Computed values

Compound  Space group  Case  Theory  Remark  Result
Ag$_2$CdSnSTe$_3$  Cm  -3% [010] uniaxial strain  DFT (r2SCAN)  -  lowest ω$_{opt}$(Γ) (< 0 if imaginary) 27.16 cm-1
CaLaNO  R3m  -  DFT (PBEsol)  -  lowest ω$_{opt}$(Γ) (< 0 if imaginary) 120.5 cm-1; relative permittivity ε$_r$ (electronic contribution, averaged over directions) 6.172; mean phonon thermal conductivity κ$_{ph}$ at a temperature of 300 K 4.552 W/mK; phonon thermal conductivity κ$_{ph}$ in the plane normal to c at 300 K 5.093 W/mK; lattice thermal conductivity κ$_L$ along c at 300 K 3.469 W/mK; isotropic average of the lattice thermal conductivity tensor at 300 K in the absence of isotopic disorder 4.562 W/mK
MgPtIn  F-43m  -  optPBE-vdW  -  lowest ω$_{opt}$(Γ) (< 0 if imaginary) 132.8 cm-1
Pt$_3$Rh  Pm-3m  P = 2 GPa  DFT (PBEsol)  -  lowest ω$_{opt}$(Γ) (< 0 if imaginary) 134.3 cm-1
CaZrIr$_2$  P4/mmm  -1.5% (001) biaxial strain  hybrid DFT (HSE06)  -  lowest ω$_{opt}$(Γ) (< 0 if imaginary) 91.30 cm-1
CsKAsH  P3m1  with the lattice vectors of CsKPH  DFT-LDA  doubtful: it relaxed to a cell whose proportions differ from the given one's by over 8%  lowest ω$_{opt}$(Γ) (< 0 if imaginary) 67.42 cm-1
Pb$_5$SSe$_3$Te  I4mm  uniaxially strained by -2.25% along [001], zero transverse strain  hybrid DFT (HSE06)  -  lowest ω$_{opt}$(Γ) (< 0 if imaginary) -63.29 cm-1
Cs$_3$SbS$_3$  R3m  -  PET-MAD-S 1.6+D3(BJ) (machine-learned potential)  -  lowest ω$_{opt}$(Γ) (< 0 if imaginary) 43.10 cm-1
SrAsH  P2$_1$/m  +1.6% (010) biaxial strain  DFT (PBEsol)  -  lowest ω$_{opt}$(Γ) (< 0 if imaginary) 58.90 cm-1
Y$_2$CBr$_2$  R-3m  -  HSE06+D3  -  lowest ω$_{opt}$(Γ) (< 0 if imaginary) 78.04 cm-1
AgCuS  P63/mmc  on the lattice of NaCuS  HSE03  -  lowest ω$_{opt}$(Γ) (< 0 if imaginary) -37.59 cm-1
RuPtAgAl  F-43m  -  SevenNet-l3i5 (machine-learned potential)  -  lowest ω$_{opt}$(Γ) (< 0 if imaginary) 140.5 cm-1